Simulation summary

clean W(110), surface W atom (bonded to 10 W, and to 3 C of the adsorbate; 0.1 Å above the adsorbate-free surface's top heavy atom) beside intact adsorbed (benzene)(1,3-cyclohexadiene)ruthenium, 0.88 nm⁻² coverage
functional: r2SCAN+rVV10
remark: partly dissociated, with a bond stretched by over 18%
shortest bond length W-W: 2.75 Å
longest bond length W-W: 3.18 Å
shortest bond length W-C (to the adsorbate): 2.13 Å
longest bond length W-C (to the adsorbate): 2.49 Å